Simulation summary

RbCuTiPN (space group Pmm2) was studied in SCAN (remark: doubtful: it includes the strain energy of another functional's geometry), where its energy of mixing from RbCuTiN2 and RbCuTiP2 in the P-4m2 structure equals 17.43 meV/atom.